First-principles data

| Compound | Symmetry | Theory | Remark | net magnetization [μ_B/atom] |
|---|---|---|---|---|
| NaLaHf2O6 | Pmn21, no. 31 | r²SCAN | - | 0.0 |
| Nd2SiO5 | C2/c, no. 15 | r²SCAN | 4f moments left out | 0.0 |
| La2AlVO6 | C2/m, no. 12 | r²SCAN+U | - | 0.0 |
| Tm4Ir3Pt9 | Pm-3m, no. 221 | r²SCAN | 4f moments left out | 0.0 |
| SrHf20Se12 | P2/m, no. 10 | r²SCAN | - | 0.0 |
| NiAl3 | C2/m, no. 12 | r²SCAN | - | 0.0 |
| CoB | Pnma, no. 62 | r²SCAN | - | 0.0 |
| tetragonal Mo2N | - | PBEsol | - | 0.0 |
| LaYTiO5 | P21/m, no. 11 | r²SCAN | - | 0.0 |
| tetragonal NaBH4 | P42/nmc, no. 137 | r²SCAN+rVV10 | - | 0.0 |
| Nd2MgGeO6 | P21/c, no. 14 | r²SCAN | 4f moments left out | 0.0 |
| CsLi14TaSb4S20 | P21, no. 4 | r²SCAN+rVV10 | - | 0.0 |
| P3N3F6 | Pnma, no. 62 | r²SCAN | - | 0.0 |
| BiPtTe | Pca21, no. 29 | r²SCAN | - | 0.0 |
| Ba13Au14As14 | P-3, no. 147 | r²SCAN | - | 0.0 |
| Sc5Pt26Bi10 | I4, no. 79 | r²SCAN | - | 0.0 |
| TaNb4S4 | Pm, no. 6 | r²SCAN | - | 0.0 |
| ZnGa2GeN4 | I-4, no. 82 | r²SCAN | - | 0.0 |
| InHfS2 | R3m, no. 160 | r²SCAN | - | 0.0 |
| BaLaSiO3N | Pnma | r²SCAN | - | 0.0 |
| BiTe | C2/m, no. 12 | r²SCAN | - | 0.0 |
| Ag2CdGeS4 | Pc, no. 7 | r²SCAN | - | 0.0 |
| CuPt2O3 | C2/m | r²SCAN | the magnetic order is undecided | 0.0 |
| Sc7Ge3S4 | I4/mmm, no. 139 | r²SCAN | - | 0.0 |